Computed values

Task: estimate the r2SCAN on r2SCAN+rVV10 geometries result for a C atom (in a molecule with no bond to the surface; bonded to 3 H and N; one of 4 alike) of intact adsorbed W(NtBu)2(NMe2)2 on α-cristobalite SiO2(101) surface with 4.9 single silanol groups per nm² (coverage 0.61 per nm²).
Answer: net Bader charge of the carbon atom in the ground state 0.38 e, Bader charge on core-ionised C, counting the hole's positive charge -0.75 e, Bader electron gain ΔN of the adsorbate in response to core ionization (overestimates the transferred charge) 0.05 and peak-to-peak variation of the initial-state carbon 1s shift among like atoms 0.39 eV

Task: estimate the r2SCAN on r2SCAN+rVV10 geometries result for a C atom (in C2H5Zn; bonded to 2 H, C and Zn) of the adsorbed product of the step O-H* + ZnEt2 → O-ZnEt* + C2H6 on hydroxylated h-La2O3(0001) with 10.0 OH nm⁻² (coverage 0.83 per nm²) (remark: one of several forms of this termination; the surface is metastable, as it has a lower form; the product may have lower forms; a little less sure, as it converged slowly).
Answer: Bader charge on core-ionised C, counting the hole's positive charge -1.10 e and Bader electron gain ΔN of the adsorbate in response to core ionization (overestimates the transferred charge) 0.17

Q: What does r2SCAN on r2SCAN+rVV10 geometries give for a C atom (bonded to H, N and C, and to Zr of the surface) of intact adsorbed pyrrole on hydroxylated (-111) face of monoclinic-phase ZrO2 bearing 4.5 bridging OH groups per square nanometer (coverage 0.75 per nm²)?
A: The net Bader charge of the carbon atom in the ground state is 0.23 e, the Bader charge on core-ionised C, counting the hole's positive charge is -0.82 e and the Bader electron gain ΔN of the adsorbate in response to core ionization (overestimates the transferred charge) is 0.12.

Q: What does r2SCAN on r2SCAN+rVV10 geometries give for a C atom (in C2H5N; bonded to 3 H and N) of the adsorbed product of the step NMe2* → MeN=CH2* + H* (earlier: NMe2 is adsorbed alone) on bare Co(0001) (coverage 1.19 per nm²) (remark: the product may have lower forms)?
A: The net Bader charge of the carbon atom in the ground state is 0.38 e, the Bader charge on core-ionised C, counting the hole's positive charge is -0.77 e and the Bader electron gain ΔN of the adsorbate in response to core ionization (overestimates the transferred charge) is 0.58.

Task: estimate the r2SCAN on r2SCAN+rVV10 geometries result for a C atom (in a molecule with no bond to the surface; bonded to H and 2 N; C-N 1.33 to 1.35 Å) of intact adsorbed 1,2,4-triazole on hydroxylated α-Al2O3(0001), with 15.3 bridging OH per nm² (coverage 0.73 per nm²).
Answer: net Bader charge of the carbon atom in the ground state 1.07 e, Bader charge on core-ionised C, counting the hole's positive charge -0.22 e and Bader electron gain ΔN of the adsorbate in response to core ionization (overestimates the transferred charge) 0.08

Task: estimate the r2SCAN on r2SCAN+rVV10 geometries result for a C atom (bonded to 2 H, O and C) of intact adsorbed EtOH on bare (111) face of Cu2O (coverage 0.81 per nm²) (remark: another termination may be more stable; the surface is metastable, as it has a lower form; includes a rearrangement of the slab).
Answer: net Bader charge of the carbon atom in the ground state 0.42 e

Task: estimate the r2SCAN on r2SCAN+rVV10 geometries result for a C atom (in C6H16HfN2; bonded to 3 H and N; one of 2 alike) of the adsorbed product of the step O-H* + O-Hf(NEtMe)3* → (O)2Hf(NEtMe)2* + HNEtMe (earlier: Hf(NEtMe)4 binds at O-H and loses NEtMe as HNEtMe) on a-Ta2O5 (4.7 OH/nm²) (coverage 0.79 per nm²) (remark: one small patch, and a learned potential made the glass; the surface is metastable, as it has a lower form; the product may have lower forms).
Answer: net Bader charge of the carbon atom in the ground state 0.34 e, Bader charge on core-ionised C, counting the hole's positive charge -0.75 e, Bader electron gain ΔN of the adsorbate in response to core ionization (overestimates the transferred charge) 0.13 and peak-to-peak variation of the initial-state carbon 1s shift among like atoms 0.24 eV

Q: What does r2SCAN on r2SCAN+rVV10 geometries give for a C atom (bonded to 3 H and N; one of 8 alike) of intact adsorbed Hf(NMe2)4 on hydroxylated monoclinic HfO2(001), with 7.6 bridging OH per nm² (coverage 0.95 per nm²) (remark: at best metastable, as a reacted form is lower)?
A: The net Bader charge of the carbon atom in the ground state is 0.32 e, the Bader charge on core-ionised C, counting the hole's positive charge is -0.77 e, the Bader electron gain ΔN of the adsorbate in response to core ionization (overestimates the transferred charge) is 0.16 and the peak-to-peak variation of the initial-state carbon 1s shift among like atoms is 0.31 eV.

Task: estimate the r2SCAN on r2SCAN+rVV10 geometries result for a C atom (in C2H3O; bonded to O and C, and to O of the surface) of reacted acetic acid (split into C2H3O (on O and Pt) and OH (on Pt)) on (2×2)-O_fcc/Pt(111) at θ_O = 0.25 (coverage 0.94 per nm²) (remark: other products may be lower).
Answer: net Bader charge of the carbon atom in the ground state 1.62 e, Bader charge on core-ionised C, counting the hole's positive charge 0.45 e and Bader electron gain ΔN of the adsorbate in response to core ionization (overestimates the transferred charge) 1.28

Q: What does r²SCAN give for the (Y_Hf + C_O) complex in ordered Hf0.5Zr0.5O2 (Pc, #7) (polar orthorhombic phase, Hf and Zr in alternate (001) planes, charge +1, on the O site with 2 Zr at 2.04 to 2.16 Å and 1 Hf at 2.13 Å, atom: C with 2 O at 1.51 Å and 2 Zr at 2.12 to 2.24 Å, part of the defect)?
A: The net Bader charge on C in the ground state is -0.03 e.

Task: estimate the r2SCAN on r2SCAN+rVV10 geometries result for a C atom (in C2H5Zn; bonded to 2 H, C and Zn) of the adsorbed product of the step N-H* + ZnEt2 → N-ZnEt* + C2H6 on AlN(10-10) with 1 ML of NH2 on Al and 1 ML of H on N (1 ML = one per top-layer atom of that element) (coverage 1.08 per nm²) (remark: the product may have lower forms).
Answer: net Bader charge of the carbon atom in the ground state -0.31 e, Bader charge on core-ionised C, counting the hole's positive charge -1.15 e and Bader electron gain ΔN of the adsorbate in response to core ionization (overestimates the transferred charge) 0.21

Task: estimate the r2SCAN on r2SCAN+rVV10 geometries result for a C atom (in C3H9Si; bonded to 3 H and Si; one of 3 alike) of the adsorbed product of the step SiMe3(NHSiMe3) → SiMe3* + NHSiMe3* on bare (100) face of TiN (coverage 0.86 per nm²) (remark: the program warned about the relaxation's electronic state; the product may have lower forms).
Answer: net Bader charge of the carbon atom in the ground state -0.76 e and peak-to-peak variation of the initial-state carbon 1s shift among like atoms 0.15 eV